MgSc₃N [Pm3̄m] by r2SCAN+rVV10 => E_f -0.93 eV per atom
Ca8Si19O40F12 [P1] by DFT-PBEsol => E_f -3.09 eV per atom
La₂LiSbO₆ [C2/m] by DFT-r2SCAN => E_f -2.85 eV per atom
PtNiP₄ [P2/m] by r2SCAN+rVV10 => E_f -0.57 eV per atom
CaB3C4N [P-6m2] by DFT-HSE06 => E_f -0.49 eV per atom
RhMg₂As [F4̄3m] by DFT-PBEsol => E_f -0.28 eV per atom
TiScNCl₂ [P3m1] by r2SCAN+rVV10 => E_f -2.13 eV per atom
Ir₂TaB₂ [Cc] by DFT-r2SCAN => E_f -0.54 eV per atom